Crystal & Symmetry & Method & Result \\
\hline
Ba3ZnMn2O6 & C2, no. 5 & DFT-r2SCAN & largest altermagnetic splitting 0.14 eV; mean altermagnetic splitting 0.051 eV; lead of the best altermagnetic order over the best other 5.6 meV per magnetic atom \\
Cr2ClF5 & Pmn21, no. 31 & r2SCAN+U & largest altermagnetic splitting 0.10 eV; mean altermagnetic splitting 0.021 eV; lead of the best altermagnetic order over the best other 9.0 meV per magnetic atom \\
Li2CoS2 & I212121 & DFT-r2SCAN & largest altermagnetic splitting 0.22 eV; mean altermagnetic splitting 0.042 eV; lead of the best altermagnetic order over the best other 12.4 meV per magnetic atom \\
LiScCl3 & Fddd, no. 70 & DFT-r2SCAN & largest altermagnetic splitting 0.26 eV; mean altermagnetic splitting 0.092 eV; lead of the best altermagnetic order over the best other 2.2 meV per magnetic atom \\
KLiFe2O4 & P6322 & DFT-r2SCAN & largest altermagnetic splitting 0.02 eV \\
Li2Fe2OSe3 & Pc & DFT-r2SCAN & largest altermagnetic splitting 0.21 eV; mean altermagnetic splitting 0.039 eV; lead of the best altermagnetic order over the best other 72.9 meV per magnetic atom \\
MnRuO4 & I41md & DFT-r2SCAN & largest altermagnetic splitting 0.43 eV; mean altermagnetic splitting 0.109 eV; lead of the best altermagnetic order over the best other 10.7 meV per magnetic atom \\
BeFeF5 & C2/c, no. 15 & r2SCAN+U & largest altermagnetic splitting 0.12 eV; mean altermagnetic splitting 0.027 eV; lead of the best altermagnetic order over the best other 0.1 meV per magnetic atom \\
PdF3 & P-31c, no. 163 & DFT-r2SCAN & largest altermagnetic splitting 0.07 eV; lead of the best altermagnetic order over the best other 17.3 meV per magnetic atom \\
MnFeO2(OH)2 & Fdd2 & r2SCAN+U & largest altermagnetic splitting 0.48 eV; mean altermagnetic splitting 0.130 eV; lead of the best altermagnetic order over the best other 2.8 meV per magnetic atom \\
NaAgOs2O6 & P2/c, no. 13 & DFT-r2SCAN & largest altermagnetic splitting 0.17 eV; mean altermagnetic splitting 0.033 eV; lead of the best altermagnetic order over the best other 96.8 meV per magnetic atom \\
BeFe2SCl4 & I41/amd, no. 141 & r2SCAN+U & largest altermagnetic splitting 0.33 eV; mean altermagnetic splitting 0.056 eV; lead of the best altermagnetic order over the best other 6.6 meV per magnetic atom \\
Mn2VO5 & C2/c & r2SCAN+U & largest altermagnetic splitting 0.27 eV; mean altermagnetic splitting 0.080 eV; lead of the best altermagnetic order over the best other 5.0 meV per magnetic atom \\
VTcI6 & Fdd2 & r2SCAN+rVV10 & largest altermagnetic splitting 0.44 eV; mean altermagnetic splitting 0.125 eV; lead of the best altermagnetic order over the best other 1.2 meV per magnetic atom \\
FeAsO4 & I41md & r2SCAN+U & largest altermagnetic splitting 0.69 eV; mean altermagnetic splitting 0.140 eV; lead of the best altermagnetic order over the best other 8.0 meV per magnetic atom \\
MnTcF6 & P42nm, no. 102 & DFT-r2SCAN & largest altermagnetic splitting 0.17 eV; mean altermagnetic splitting 0.021 eV; lead of the best altermagnetic order over the best other 0.9 meV per magnetic atom \\
Mn2PoTe & P-6m2, no. 187 & r2SCAN+rVV10 & largest altermagnetic splitting 1.15 eV; mean altermagnetic splitting 0.262 eV; lead of the best altermagnetic order over the best other 35.8 meV per magnetic atom \\
NiFeO(PO4) & C2/c, no. 15 & DFT-r2SCAN & largest altermagnetic splitting 0.42 eV; mean altermagnetic splitting 0.074 eV; lead of the best altermagnetic order over the best other 28.6 meV per magnetic atom \\
Mn3Se2S & Cmcm & r2SCAN+rVV10 & largest altermagnetic splitting 0.97 eV; mean altermagnetic splitting 0.218 eV; lead of the best altermagnetic order over the best other 32.6 meV per magnetic atom \\
GeRuO4 & I41md, no. 109 & DFT-r2SCAN & largest altermagnetic splitting 0.52 eV; mean altermagnetic splitting 0.098 eV; lead of the best altermagnetic order over the best other 86.9 meV per magnetic atom \\
WICl2 & Fdd2 & r2SCAN+U & largest altermagnetic splitting 0.16 eV; mean altermagnetic splitting 0.034 eV; lead of the best altermagnetic order over the best other 0.3 meV per magnetic atom \\
CrVCl4 & C2/c, no. 15 & r2SCAN+U+rVV10 & largest altermagnetic splitting 0.35 eV; mean altermagnetic splitting 0.049 eV; lead of the best altermagnetic order over the best other 6.3 meV per magnetic atom \\
Na2FeO2(OH) & Cc, no. 9 & DFT-r2SCAN & largest altermagnetic splitting 0.16 eV; mean altermagnetic splitting 0.037 eV; lead of the best altermagnetic order over the best other 1.0 meV per magnetic atom \\
KTiF3 & R-3c, no. 167 & r2SCAN+U & largest altermagnetic splitting 0.01 eV \\